DFT results

With r2SCAN+rVV10, we obtain for LiMg7Hg7MoSe8S8 (Pm) a bulk modulus of 50 GPa. With r²SCAN, we obtain for Cs4O6Sc3 (P-31m) a mass density of 3.93 g/cm3, a ΔE vs. competing phases of 178 meV/atom and a cohesive energy Ec of 4.97 eV per atom. With LDA, we obtain for LiN3Si2 (Cmc2_1) a formation energy from the elements of -1.46 eV per atom. Calculations on Al2Ga2MnRh2 (P4mm) with r²SCAN yield a volume per atom of 14.9 Å³/atom. With HSE, we obtain for Al2Ge3O9 (P-1) a computed E_gap of 4.89 eV. Calculations on CSSeTa2 (P321) with optB88-vdW yield a mass density of 9.33 g/cm3, a ΔE vs. competing phases of 12 meV/atom and a DOS at EF of 0.03 per eV per atom. Calculations on the (110) surface of Ga4SnGeS2 (I-4) with r²SCAN yield a surface energy γ of 0.57 J/m2. With GGA-PBEsol, we obtain for S5Se2Y5 (C2/m) a shear modulus of 39 GPa and a modulus of elasticity of 101 GPa. With HSE, we obtain for AgCuLa2O2Se2 (Pccm) a volume per atom of 19.2 Å³/atom. Calculations on Cs4GeTe4 (P-43n) with HSE yield a computed smallest direct band-gap energy Eg,dir of 2.38 eV and a computed SOC-corrected band gap of 2.23 eV. With r2SCAN+rVV10, we obtain for CsRbSe2 (Pmc2_1) a mass density of 4.49 g/cm3, a ΔE vs. competing phases of 3 meV/atom and a cohesive energy Ec of 2.89 eV per atom. With r²SCAN, we obtain for CdHfO3 (Pnma) a shear modulus of 85 GPa and a modulus of elasticity of 223 GPa. With r2SCAN+rVV10, we obtain for Ag2Hg4Ni3F30 (P-1) a bulk modulus of 37 GPa. With r²SCAN, we obtain for a (0001) slab of Au3C2Ti3 (P6_3/mmc) a surface energy γ of 0.91 J/m2. With r2SCAN+rVV10, we obtain for C4GaV8 (C2/m) a mass density of 6.07 g/cm3, a ΔE vs. competing phases of 42 meV/atom, a cohesive energy Ec of 6.19 eV per atom and a DOS at EF of 0.69 per eV per atom. Calculations on interstitial H in Cu2MgSiTe4 (Pmn21) with r2SCAN+rVV10, against HSE06's band edges yield a donor ionisation energy (EC − ED) of 1.17 eV, a defect acceptor level above the valence band edge of 0.38 eV, a deepest defect level measured from the nearest band edge of 0.38 eV and an E_f(H_i⁺, EF = E_VBM) of 1.42 eV.